Crystal  System  Theory  Remark  Thermochemical reaction threshold ΔE(0 K) [eV]
the gas-phase dissociative ionization e⁻ + Ta(NtBu)(NEtMe)2 → Ta(NtBu)(NEtMe) + NEtMe⁺ (rearranged) + 2 e⁻  -  ωB97M-V//ωB97X-D3(BJ)  not checked against measurements  9.12
gas-phase dissociative electron attachment e⁻ + TaF4(OSiMe3) → TaF4 + OSiMe3⁻  -  ωB97M-V//ωB97X-D3(BJ)  not checked against measurements  2.54
gas-phase dissociative ionization e⁻ + Ti(NHMe)(OMe)3 → Ti(OMe)3⁺ + NHMe + 2 e⁻  -  PBE0-D3(BJ)//ωB97X-D3(BJ)  not checked against measurements  9.69
gas-phase dissociative ionization e⁻ + HfCl3(dmp) → HfCl2(dmp)⁺ + Cl + 2 e⁻  dmp: 3-dimethylaminopropyl  r²SCAN-D4//ωB97X-D3(BJ)  not checked against measurements  10.52